Computed values

With PBEsol+DMFT, we obtain for Co1 Cr1 Pd6 (space group P4/mmm, tetragonal) (remark: not the ground state) a max. long-lived d moment (PM state) of 4.170 Bohr magnetons and a maximum instantaneous local moment of a d shell of 4.284 Bohr magnetons. Calculations on Cd2In3MnS8 (space group R-3m) (on the lattice of Mg2In3MnS8) with PBEsol+DMFT yield a max. long-lived d moment (PM state) of 3.885 Bohr magnetons and a maximum instantaneous local moment of a d shell of 4.020 Bohr magnetons. Calculations on Fe3 V1 (space group Pm$\bar{3}$n, cubic) with PBEsol+DMFT yield a max. long-lived d moment (PM state) of 1.383 Bohr magnetons, a maximum instantaneous local moment of a d shell of 2.186 Bohr magnetons and a quasiparticle mass renormalisation of 3.172. With PBEsol+DMFT, we obtain for Au3 Fe2 Ir4 (space group C2/m, monoclinic) a max. long-lived d moment (PM state) of 2.479 Bohr magnetons and a maximum instantaneous local moment of a d shell of 2.736 Bohr magnetons.